DFT results

Task: estimate the DFT (PBE) result for Cd (Fm-3m) (at 8 GPa).
Answer: a-axis lattice constant 4.317 angstrom, density 9.280 g/cm^3, mean nearest-neighbour distance 3.053 angstrom and ⟨d⟩ from the Cd site to its 12 NNs 3.053 angstrom
When Cd (distorted hcp, P63/mmc) at ambient pressure is measured, the density is 8.64 g/cm³.